{"formula": "orthorhombic GaCdRbF6", "sg": "Imma", "xc": "r2SCAN+SOC", "valence-band spin-splitting energy [meV]": 0.00, "valence-band spin-splitting strength α_v [eV Å]": 0.00, "spin splitting Δ_CB [meV]": 0.00, "spin-splitting coefficient α_CB [eV Å]": 0.00}
{"formula": "CaCrH5", "sg": "Pnma", "xc": "r²SCAN", "number of 3d electrons per chromium atom in filled states": 5.0, "centre of gravity of the occupied Cr 3d states with respect to the top of the valence band [eV]": -3.11, "number of 1s electrons per hydrogen atom in filled states": 1.4, "centre of gravity of the occupied H 1s states with respect to the top of the valence band [eV]": -4.86}
{"formula": "monoclinic RhNiAc2O6", "sg": "P2_1/c", "xc": "r2SCAN+U", "E_hull [meV/atom]": 0.0, "crystal density [g/cm³]": 9.24, "formation energy with SOC [eV atom⁻¹]": -2.500}
{"formula": "trigonal ZrScCS", "sg": "P-3m1", "xc": "r²SCAN", "absorption cross section per unit volume of a small sphere in water from 400 to 700 nm [μm²/μm³]": 15, "absorption cross section per unit volume of a small sphere in water from 700 to 1350 nm [μm²/μm³]": 10}